DFT results

DFT (PBE) run on FeBiP (P21/c) finished: volume = 18.2 Å³/atom
GW (G0W0 from PBE) run on ordered CdSe0.5Te0.5 (P3m1) finished: theoretical band gap = 0.85 eV